{"formula": "Sn6Ge5Si", "sg": "P3m1", "xc": "vdW-DF-cx", "density of states within about 0.4 eV of the Fermi level [states/eV per atom]": 0.188}
{"formula": "PdAg3Au3In5", "sg": "P3m1", "xc": "PBEsol+SOC", "density of states within about 0.4 eV of the Fermi level [states/eV per atom]": 0.390}
{"formula": "TiCo2CuAlGa", "sg": "Amm2", "xc": "revTPSS", "density of states within about 0.4 eV of the Fermi level [states/eV per atom]": 0.594}
{"formula": "Zr3GeP", "sg": "P-1", "xc": "r²SCAN", "density of states within about 0.4 eV of the Fermi level [states/eV per atom]": 0.534, "energy relative to the Cmcm order [meV/atom]": 107.1}
{"formula": "Ta3GaC2", "sg": "P6_3/mmc", "xc": "DFT-LDA", "density of states within about 0.4 eV of the Fermi level [states/eV per atom]": 0.228}
{"formula": "CaMo2O5", "sg": "Pmmn", "xc": "r²SCAN", "density of states within about 0.4 eV of the Fermi level [states/eV per atom]": 0.407}
{"formula": "WCo", "sg": "Pmma", "xc": "DFT-LDA", "density of states within about 0.4 eV of the Fermi level [states/eV per atom]": 0.870}
{"formula": "CrTa4NbB6", "sg": "P2/m", "xc": "optB88-vdW", "density of states within about 0.4 eV of the Fermi level [states/eV per atom]": 0.308}
{"formula": "Nb2Co3Ge", "sg": "P6_3/mmc", "xc": "HSE", "density of states within about 0.4 eV of the Fermi level [states/eV per atom]": 0.722}
{"formula": "C6H8Bi8S8", "sg": "C2/m", "case": "at 3 GPa", "xc": "DFT-LDA", "remark": "doubtful: the cells may differ in a second way, such as a distortion that only some of them made, so their differences needn't come from the stated change", "density of states within about 0.4 eV of the Fermi level [states/eV per atom]": 0.253}
{"formula": "Pd12Ag3Sn", "sg": "P4/mmm", "xc": "TM", "density of states within about 0.4 eV of the Fermi level [states/eV per atom]": 0.893}
{"formula": "WAlO4", "sg": "P-421m", "xc": "r²SCAN", "density of states within about 0.4 eV of the Fermi level [states/eV per atom]": 0.564, "energy relative to the Cmmm order [meV/atom]": 102.9}